{"formula": "Bi impurity at the Σ9 (221)[1-10] symmetric tilt grain boundary in face-centered cubic Al", "case": "replacing the most tightly squeezed aluminum atom, one solute atom for every 0.96 nm²", "xc": "r²SCAN", "remark": "this method missed its lab check", "solute binding energy relative to a substitutional site in bulk Al, negative if bound [eV]": -0.09}